compound, symmetry, system, theory, remark, result
diplatinum silicide (Pt2Si), #139, "in tension along [001], other stresses relaxed", r²SCAN, -, dilatation at 15% applied strain in tension 6.8 %
copper (Cu), #225, "in tension along [211], other stresses relaxed", r²SCAN, -, dilatation at 1% applied strain in tension 0.3 %; dilatation at 2.5% applied strain in tension 0.9 %; dilatation at 5% applied strain in tension 1.9 %; dilatation at 7.5% applied strain in tension 2.9 %
germanium (Ge), #227, "ordered Sn-for-Ge substitution (1 per 16 Ge sites), neutral Ge15Sn cell of symmetry F-43m, in shear on (111) along [11-2], other stresses relaxed", r²SCAN, -, relative volume change at 1.4% shear strain 0.1 %; relative volume change at 3.5% shear strain 0.1 %; relative volume change at 7% shear strain 0.1 %; relative volume change at 10.5% shear strain 0.0 %; relative volume change at 14% shear strain 0.0 %; relative volume change at 17.5% shear strain -0.3 %
niobium mononitride (NbN), #225, "under a constant hydrostatic pressure of 8 GPa, in tension along [100], other stresses relaxed, stress and strain counted from the hydrostatic state", r²SCAN, "in r2SCAN the structure is unstable, or nearly so, even before it's strained", dilatation at 1% applied strain in tension 0.7 %; dilatation at 2.5% applied strain in tension 1.6 %; dilatation at 5% applied strain in tension 3.3 %; dilatation at 7.5% applied strain in tension 4.8 %; dilatation at 10% applied strain in tension 6.4 %; dilatation at 12.5% applied strain in tension 7.9 %
ruthenium metal (Ru), #194, "ordered Co-for-Ru substitution (1 per 16 Ru sites), neutral Ru15Co cell of symmetry P-6m2, in tension along [0001], other stresses relaxed", r²SCAN, -, dilatation at 10% applied strain in tension 6.3 %; dilatation at 12.5% applied strain in tension 7.7 %
zinc(II) oxide (ZnO), #186, "wurtzite structure, under a constant hydrostatic pressure of 4 GPa, in tension along [0001], other stresses relaxed, stress and strain counted from the hydrostatic state", r²SCAN, -, dilatation at 1% applied strain in tension 0.3 %; dilatation at 2.5% applied strain in tension 0.7 %; dilatation at 5% applied strain in tension 1.3 %; dilatation at 7.5% applied strain in tension 2.0 %; dilatation at 10% applied strain in tension 3.0 %; dilatation at 12.5% applied strain in tension 3.8 %
titanium aluminide (TiAl), #123, "L10 structure, in uniaxial strain normal to (100), lateral lattice held", r²SCAN, "run without spin, though a magnetic state lies lower at the highest stress", dilatation at 18% applied strain in tension 18.0 %
boron arsenide (BAs), #216, "in compression along [110], other stresses relaxed", r²SCAN, -, relative volume change at 0.8% compressive strain -0.6 %; relative volume change at 2% compressive strain -1.5 %; relative volume change at 4% compressive strain -3.1 %; relative volume change at 6% compressive strain -4.7 %; relative volume change at 8% compressive strain -6.2 %; relative volume change at 10% compressive strain -7.9 %
ruthenium monosilicide (RuSi), #221, "under a constant hydrostatic tension of 2 GPa, in shear on (110) along [001], other stresses relaxed, stress and strain counted from the hydrostatic state", r²SCAN, -, relative volume change at 1.4% shear strain 0.0 %; relative volume change at 3.5% shear strain 0.1 %; relative volume change at 7% shear strain 0.4 %; relative volume change at 10.5% shear strain 0.9 %
dimolybdenum carbide (Mo2C), #60, "ζ-Fe2N-type structure, axes a < c < b, in tension along [001], other stresses relaxed", r²SCAN, past the first instability in r2SCAN, dilatation at 15% applied strain in tension 6.5 %; dilatation at 17.5% applied strain in tension 7.5 %; dilatation at 20% applied strain in tension 8.4 %; dilatation at 22.5% applied strain in tension 9.2 %; dilatation at 25% applied strain in tension 10.0 %; dilatation at 27.5% applied strain in tension 10.6 %
CuBe, #221, "in tension along [111], other stresses relaxed", r²SCAN, past the first instability in r2SCAN, dilatation at 27.5% applied strain in tension 14.9 %; dilatation at 30% applied strain in tension 15.5 %
trinickel silicide (Ni3Si), #221, "L12 structure, in tension along [100], other stresses relaxed", r²SCAN, "run without spin, though a magnetic state lies lower at the highest stress; past the first instability in r2SCAN", dilatation at 35% applied strain in tension 20.2 %